Simulation summary

HSE06 + one-dimensional multiphonon theory gives a Fᵢ center in monoclinic HfO₂ (P2₁/c) (total spin moment of 2 μB in the +1 charge state and 1 μB in the 0 charge state, with a metastable structure in the +1 charge state) (remark: the same atoms are lower as another defect; the host also self-traps holes; from an extrapolated curve; near or past the s-wave limit, so it only shows fast capture; such values missed their lab check badly, and real capture can be far faster) a direct MPE hole capture cross section at 300 K (initial charge 0) of 1.3e-15 cm², a direct MPE hole capture cross section at 150 K (initial charge 0) of 2.2e-16 cm², a direct MPE hole capture cross section at 450 K (initial charge 0) of 2.9e-15 cm², a Cp (300 K, direct multiphonon capture, defect charge q = 0 before capture) of 8.4e-09 cm³/s and an activation energy of the hole capture cross section near 300 K for charge state 0 of 0.06 eV.